Pt(MeCp)Me3 adsorbed on 4H-SiC(0001), with one H on each top Si atom, coverage 1.02 per nm², intact by RPBE-D3//r²SCAN+rVV10 (remark: not checked against measurements) -> adsorption energy (negative if bound) -0.50 eV
Si₂CN₄ (Aea2), Pt at the Si position by DD-RSH-CAM -> distance from the Pt atom to its nearest neighbour, N (charge -1) 2.00 Å, displacement of the Pt atom from the lattice site (charge -1) 0.48 Å, distance from the Pt atom to its nearest neighbour, N (charge -2) 2.07 Å, displacement of the Pt atom from the lattice site (charge -2) 0.59 Å, distance from the Pt atom to its nearest neighbour, N (charge -3) 2.06 Å, displacement of the Pt atom from the lattice site (charge -3) 0.78 Å
the aqueous cleavage of the Si-H bond of SiH2(SiH3)-H (a cluster model of silicon) by OH⁻ with N(CH3)4⁺, 3 further explicit waters, etchant at 1 mol/L, its parts already together, associative path by r²SCAN-D4/SMD//B3LYP-D4 (remark: this method missed its lab check; the change with temperature is unreliable) -> log10 of the Eyring rate per bond in s⁻¹ (80 °C, 1 mol/L of preassociated etchant) 3.5
bare a-InGaZnO₄ surface, one impact of a neutral 35 eV Ar atom, incident along the normal, aimed at a point 0.1 Å from the middle of the widest gap between the top atoms, on a line that passes 1.13 Å from O 1.8 Å below the top and 1.83 Å from Zn 2.4 Å below the top, slab at 0 K, depths below the host's highest atom, negative above it by r²SCAN molecular dynamics (remark: one trajectory, not a mean; a learned potential made the glass) -> gain in potential energy (at 35.4 fs) 8.40 eV, gain in potential energy (at 42.7 fs) 9.07 eV, gain in potential energy (at 65.2 fs) 19.11 eV, gain in potential energy (at 83.4 fs) 13.54 eV, gain in potential energy (at 181.5 fs) 19.06 eV, gain in potential energy (at 261.7 fs) 16.19 eV
ferroelectric LiTaO₃, Pb at the Li position by DFT-HSE06 (remark: this charge state isn't settled) -> distance from the Pb atom to its nearest neighbour, O (charge +3) 2.08 Å, displacement of the Pb atom from the lattice site (charge +3) 0.07 Å, distance from the Pb atom to its nearest neighbour, O (charge +1) 2.30 Å, displacement of the Pb atom from the lattice site (charge +1) 0.42 Å
amorphous InGaZnO_x (In/Ga/Zn molar ratio 5/1/6), O atom (bonded to 2 In and 2 Zn; 3.08 Å from the defect) at two interstitial H from a split H2 (charge 0; as one H on metal and a hydroxyl; the metals nearest to either H are Zn at 1.7 Å, Zn at 1.8 Å, In at 2.7 Å, Zn at 2.7 Å and Zn at 2.7 Å) by HSE06 on r²SCAN geometries (remark: such values missed their lab check; a learned potential made the glass) -> quadrupole coupling C_Q of ¹⁷O 4.08 MHz
surface-hydroxylated (0001) α-Al₂O₃ (areal density of bridging OH = 15.3 nm⁻²), O atom (in AlHO; bonded to H and Al) of the adsorbed product of the step (O)2AlCl* + H2O → (O)2Al(OH)* + HCl (earlier: AlCl3 monomer binds at O-H and loses Cl as HCl, then the grafted group loses Cl as HCl to another O-H), coverage 0.73 per nm² by r²SCAN ΔSCF on r²SCAN+rVV10 geometries (remark: its lab check passed, but had no case like this; the product may have lower forms) -> core-level O 1s binding energy (from the vacuum level of the adsorbate-free surface, calibrated to one measured line) 535.48 eV, core-level O 1s binding-energy shift (relative to the substrate's own line) 1.24 eV, initial-state part of the O 1s shift (relative to the substrate's own line) -0.06 eV, final-state (screening) part of the O 1s shift (relative to the substrate's own line) 1.30 eV
amorphous InGaZnO_x (In/Ga/Zn molar ratio 2/3/1), O atom (bonded to 2 In, 1 Ga and 1 Zn; 3.05 Å from the defect) at an O vacancy (charge 0; the missing O was bonded to 2 In and 1 Ga; nearest metals Ga at 1.5 Å, In at 2.4 Å, In at 2.5 Å, Zn at 2.9 Å and Ga at 2.9 Å) by DFT-r2SCAN (remark: such values missed their lab check; a learned potential made the glass) -> quadrupole coupling C_Q of ¹⁷O -2.06 MHz, field-gradient asymmetry η 0.50
amorphous In-Ga-Zn oxide (In:Ga:Zn = 1:1:2), O atom (bonded to 1 In and 2 Zn; 3.25 Å from the defect) at an O vacancy (charge 0; the missing O was bonded to 1 In, 1 Ga and 2 Zn; nearest metals Zn at 1.8 Å, In at 1.9 Å, Zn at 1.9 Å, Ga at 2.5 Å and Zn at 3.4 Å) by HSE06 on r²SCAN geometries (remark: such values missed their lab check; a learned potential made the glass) -> quadrupole coupling C_Q of ¹⁷O 4.64 MHz
bilayer of boron phosphide on MoSSe (S-Mo-Se from the bottom) midway between AbA Bc and AbA Ca stacking, sites lettered from the bottom, anions in capitals, strained to a common lattice by r²SCAN+rVV10 (remark: not checked against measurements) -> energy relative to AbA Bc stacking 25.65 meV per unit cell, interlayer spacing between the facing atomic planes 3.632 Å, electrostatic potential step (vacuum above minus below) 864.4 mV
La-Mo co-doped m-Hf₀.₅Zr₀.₅O₂ (P21/c), 12.5 cat% La and 6.25 cat% Mo, stress-free, one quasi-random Hf13Zr13La4Mo2O64 cell by DFT (LDA) (remark: not checked against measurements; the monoclinic phase is strongly distorted) -> computed band gap (counting any defect levels) 2.0 eV
Zn-Sn codoped zincblende GaN with 8.33% and 8.33% of the cations replaced, respectively, stress-free, one quasi-random Ga40Zn4Sn4N48 cell by HSE06 on r²SCAN+rVV10 geometries (remark: not checked against measurements) -> energy relative to the wurtzite phase 4.3 meV per formula unit